First-principles data

FrKMnF5 (space group Pmmm), under +5.4% shear between [001] and [100]; M05-2X; total magnetic moment per atom: 0.00 μB per atom
Fe6Co (space group R-3m), at 1.5 gigapascals; HSEsol; total magnetic moment per atom: 2.62 μB per atom
Y2Mo2O7 (space group Fd-3m), +2% biaxial strain in (001), no Poisson relaxation; hybrid DFT (HSE06); total magnetic moment per atom: 0.36 μB per atom
Ti2Co6B (space group Fm-3m); MS2; total magnetic moment per atom: 0.33 μB per atom